DFT results

[PET-OMAD-S (machine-learned potential)] tetragonal Nb₄ZnSi (P4/mcc, tetragonal): single-crystal elastic constant C44 = 104.5 GPa, Poisson's ratio (Hill) = 0.296, polycrystalline longitudinal sound velocity = 5.758 km/s, transverse wave speed cT in a polycrystalline solid = 3.100 km/s, θD from the mean sound velocity = 407.7 K
[rVV10] monoclinic Ge₂PtS₂Te₂ (C2/m, monoclinic), atomically thin sheet, 2L: cleavage energy Ecl = 0.46 J/m^2